## N2H4 adsorbed on Ir(111) with an F precoverage of 11.6 nm⁻², supercell area of 1.03 nm²
RPBE//rev-vdW-DF2 results
remark: the same calculation in rev-vdW-DF2 missed its lab check on clean surfaces
adsorption energy (negative if bound): -2.93 eV
change in adsorption energy from the clean surface (positive if weaker): -2.19 eV

## Pd5 cluster adsorbed on clean TiN(100), best structure from the search, no reaction with the substrate
PBEsol results
remark: the same calculation in r2SCAN+rVV10 missed its lab check
binding energy per atom against isolated adatoms (positive if bound): 0.81 eV
energy to detach one atom as an isolated adatom: 1.27 eV
energy per atom relative to the bulk metal: 0.82 eV
binding energy per atom against free atoms (positive if bound): 3.63 eV
energy to split into adsorbed clusters of 3 and 2 atoms: 1.80 eV

## alpha-Al2O3, missing Al atom complexed with a substitutional Si impurity at the Al site, charge +1, spin 3/2, about C3 symmetry, nucleus: O with 3 Al at 1.87 to 1.94 Å, with the most spin, mean of 3 alike
HSE06 results
remark: the ground state is unsure
net p spin on the atom (in its PAW sphere): 0.642 electrons

## amorphous In-Ga-Zn-O (In:Ga:Zn = 2:1:3), Zn atom (with a share of the trapped electrons; neighbours O at 1.94 and 2.10 Å; nearest metal Zn at 2.59 Å; 2.65 Å from the defect) at interstitial H (charge -1; as a hydroxyl; nearest metals Zn at 2.5 Å, Zn at 2.6 Å, In at 2.7 Å, In at 2.9 Å and Zn at 2.9 Å)
LAK on r2SCAN geometries results
remark: such values missed their lab check; a learned potential made the glass; it may ionize in a larger cell; metals trap two of the electrons, and in HSE06 such forms are almost never as stable as charge +1
quadrupole coupling C_Q of ⁶⁷Zn: 32.7 MHz
field-gradient asymmetry η: 0.71

## vertical stack of 4 WSe2 monolayers in the order AbA/CaC/AcA/CbC, stacking written from the bottom layer up, anion sites capitalized
LDA results
remark: not checked against measurements
spacing between the facing atomic planes of layers 1 and 2 (from the bottom): 3.084 Å
spacing between the facing atomic planes of layers 2 and 3 (from the bottom): 3.072 Å
spacing between the facing atomic planes of layers 3 and 4 (from the bottom): 3.084 Å

## aqueous [WO(OH)5]²⁻, octahedral, doublet
B3LYP-D4/C-PCM with 12 explicit outer waters results
mean bond length from W to oxo: 1.764 Å
mean bond length from W to hydroxide: 2.063 Å
mean number of hydrogen bonds donated to the outer waters: 4
mean number of hydrogen bonds accepted from the outer waters: 9.7

## bare amorphous InGaZnO4, N atom (bonded to 3 H, and to Zn of the surface; donating an H bond to O) of intact adsorbed NH3, coverage 0.86 per nm²
r2SCAN ΔSCF on r2SCAN+rVV10 geometries results
remark: not checked against measurements; one small patch, and a learned potential made the glass
core-level N 1s binding-energy shift (relative to N bonded to 3 H in gaseous NH3): 1.13 eV
initial-state part of the N 1s shift (relative to N bonded to 3 H in gaseous NH3): 3.08 eV
final-state (screening) part of the N 1s shift (relative to N bonded to 3 H in gaseous NH3): -1.95 eV

## Cu in Fm-3m, Mg_Cu-H_i pair, supercell of 108 sites, pair distance 3.09 Å, 3 shared host neighbours, H with 6 neighbouring Cu
PBEsol on rescaled r2SCAN geometries results
remark: not checked against measurements
binding energy (positive if they attract): 0.012 eV

## gas-phase dissociative ionization e⁻ + YCl2(OMe) → YCl(OMe) + Cl⁺ + 2 e⁻
ωB97M-V//ωB97X-D3(BJ) results
remark: not checked against measurements
thermochemical threshold energy at 0 K: 18.35 eV

## gas-phase reaction GeH4 + H2O → GeH3(OH) + H2
r2SCAN-D4//PBE0-D3(BJ) results
remark: not checked against measurements; the barrier from the reactants' complex may be much higher
activation enthalpy at 298 K (one step, from separated reactants): 179.0 kJ/mol

## baddeleyite-type HfO2, N in an interstitial position complexed with H in an interstitial position, net spin moment: 1 μB for charge +3, 0 μB for charge +2, metastable defect configuration for charge +2
HISS results
remark: the pair isn't bound at some charges
mass-weighted displacement ΔQ between the charge states (+3/+2): 3.56 amu^½ Å
largest displacement of an atom between the charge states (+3/+2): 0.39 Å

## α-cristobalite SiO2(101) slab with single (Q3) silanols at a coverage of 4.9 nm⁻², C atom (bonded to H and 2 C; one of 4 alike) of intact adsorbed ScCp3, θ = 0.61 nm⁻²
PBEsol ΔSCF on r2SCAN+rVV10 geometries results
remark: its lab check passed, but had no case like this; partly dissociated, with a bond stretched by over 18%
core-level C 1s binding energy (from the vacuum level of the adsorbate-free surface, calibrated to one measured line): 288.60 eV

## m-Hf0.5Zr0.5O2 (110) slab in vacuum (P21/c, 8 cation layers), ordering: alternating Hf/Zr planes, biaxial strain: +1.5%, adsorbates: none
r2SCAN+rVV10 results
remark: the same calculation in HSE06 missed its lab check; the k-mesh can miss a band edge
ionisation energy (from the bulk band edge, face with the higher vacuum level): 6.11 eV
ionisation energy (from the bulk band edge, face with the lower vacuum level): 6.08 eV

## cluster of 3 Ru atoms on W(110), non-reacted adsorption configuration
RPBE results
remark: the same calculation in r2SCAN+rVV10 missed its lab check
energy of the heaped or upright form less the flat-lying form: 3.50 eV

## pristine Pt(111), reaction EtOH → C2H5O* + H* (by C-H scission; EtOH = ethanol), surface cell area 1.07 nm²
rev-vdW-DF2//r2SCAN+rVV10 results
remark: not checked against measurements; its electronic state is in doubt
reaction energy (from the separated reactants to the adsorbed products, with the surface annealed): -0.94 eV

## V_O near the SiO2/4H-SiC(11-20) interface, z = 1.7 Å into a-SiO2 (z = 0 at interface 2), bonding neighbors: 2 Si
r²SCAN results
remark: one site in one model; the carrier is trapped on other atoms nearby; the defect moves or rebonds away from this site; the same calculation in HSE06 missed its lab check
effective correlation energy U (charge -1): 0.38 eV

## substitutional Ga at the Mo site 0.1 Å below the Mo/Si-terminated (110) surface of tetragonal MoSi2
RPBE on rescaled rev-vdW-DF2 geometries results
remark: the same calculation in rev-vdW-DF2 missed its lab check on pure metals
substitution energy (Ga taken from gaseous GaH3 minus 3/2 H2, Mo returned to solid Mo): -0.02 eV
segregation energy (from the like site 4.6 Å deep, negative if this site is favored): -2.96 eV

## gaseous RuOI2, name: diiodooxoruthenium
ωB97M-V//ωB97X-D3(BJ) results
remark: a ground state's spin is unsure
I 5p share of the orbital emptied by vertical ionization: 68 %
Ru 4d share of the orbital emptied by vertical ionization: 32 %
root-mean-square radius of the orbital emptied by vertical ionization: 2.3 Å

## SiBr2Cl2 on Si-terminated TiSi(210) (b < c < a setting)
rev-vdW-DF2 results
shortest bond from adsorbate Br to surface Ti: 2.78 Å
Cl-Si bond length within the adsorbate: 2.04 Å
longest Si-Br bond length within the adsorbate: 2.28 Å

## amorphous In-Zn-O with In:Zn = 1:2, Zn atom (neighbours O at 1.93, 1.95, 1.96 and 2.05 Å; nearest metal Zn at 3.02 Å; 2.3 Å from the defect) at interstitial H (charge +1; as a hydroxyl; nearest metals Zn at 2.3 Å, In at 2.6 Å, In at 2.8 Å, In at 2.9 Å and Zn at 3.2 Å)
LAK ΔSCF on r2SCAN geometries results
remark: not checked against measurements; a learned potential made the glass; without the cell's charged background, about 0.2 eV higher per unit of positive charge
core-level Zn 2p binding-energy shift (relative to its element's mean in the defect-free film): -0.05 eV

## cleavage of the Si–N bond of the silicon nitride cluster model Si(NH2)2F-NH2 by H3PO4 in aqueous solution, 1 M etchant, 3 more waters treated explicitly, associative channel
r2SCAN-D4/SMD//B3LYP-D4 results
remark: this method missed its lab check; the change with temperature is unreliable; ωB97M-V's Si-N barriers are far below those from measured etch rates
log10 of the Eyring rate per bond in s⁻¹ (80 °C, 1 mol/L of etchant): 6.6
log10 of the Eyring rate per bond in s⁻¹ (160 °C, 1 mol/L of etchant): 8.1

## Al(acac)(CH3)2 adsorbed on Co(0001), acac: acetylacetonate
rev-vdW-DF2 results
remark: this method missed its lab check on binding energies
harmonic free energy of adsorption at 10 Pa (200 °C): 0.26 eV
harmonic free energy of adsorption at 10 Pa (300 °C): 0.59 eV
harmonic free energy of adsorption at 10 Pa (400 °C): 0.92 eV

## loss of one N atom from adsorbed CHC(CH)N to the Mo(111) surface, leaving CHCCH* and N*
harmonic transition-state theory on RPBE//rev-vdW-DF2 results
log10 of the forward rate constant in s⁻¹ (200 °C): 6.6
log10 of the forward rate constant in s⁻¹ (300 °C): 7.8
log10 of the forward rate constant in s⁻¹ (400 °C): 8.7
log10 of the backward rate constant in s⁻¹ (300 °C, per site at unit coverages): 1.7

## dissociative attachment process e + PCl2(NCO) → Cl⁻ + PCl(NCO) in the gas phase
ωB97M-V//ωB97X-D3(BJ) results
remark: not checked against measurements
thermochemical threshold energy at 0 K: -0.26 eV